First-principles data

r²SCAN+rVV10 gives the band of the Hf-C stretch of CH3 bonded to Hf (mixed with the torsion of OH bonded to Si; one mode per cell) at the reacting site after the step O-H* + HfCp2Me2 → O-Hf(C5H5)2Me* + CH4 on α-cristobalite SiO₂(101) surface with 4.9 single silanol groups per nm² (slab model with a cell area of 1.6 nm²) (remark: the product may have lower forms) a mean length of the stretching bonds of 2.264 Å, a Cartesian force constant between the bond's two atoms (along the bond) of 8.1 eV/Å² and a share of the named motion in the band of 74 %.